Q: What does DD-PBE0 on HSE06 geometries give for a complex of substitutional Si on the Al site and substitutional Y on the Al site in corundum (Al2O3) (charge 0, spin 1/2, about C3 symmetry, nucleus: Al with 6 O at 1.83 to 2.01 Å, 3.39 Å from the atom with the most spin, mean of 3 alike) (remark: this charge is never the stable one)?
A: The quadrupole coupling constant CQ(²⁷Al) is 3.30 MHz and the net spin within the atom's Voronoi cell is 0.002 electrons.